Simulation summary

When a C dangling bond (three Si back bonds) near the interface of SiO₂ with the polar faces of 4H-SiC (0.8 Å into the 4H-SiC from interface 2, the C face, (000-1), of 4H-SiC against SiO2, total charge 0, reaction: C• + H2O → C-OH + H) is calculated with LC-ωPBE + transition-state theory with a kT/h prefactor (remark: one path at one site in one model; the released atom ends up bonded, not free; an end point may not be fully relaxed; not checked against measurements), the log10 of the zero-point-corrected reverse rate per second (at 125 °C) is 0.8 and the log10 of the zero-point-corrected reverse rate per second (at 400 °C) is 6.0.